First-principles data

formula; symmetry; case; functional; result
LaCoSi; P4/nmm; double counting: fixed, bands: pbesol, kelvin: 600; PBEsol+DMFT at 600 K with a fixed double counting; magnetic ions' share of the states at the poorer edge of the gap by DMFT, taken as 0 if there is no gap or a wide band sets it 0.00 %
Ta₂Mo₂C₃; P4/nmm; (110)-oriented surface; r2SCAN meta-GGA; work function 4.0 eV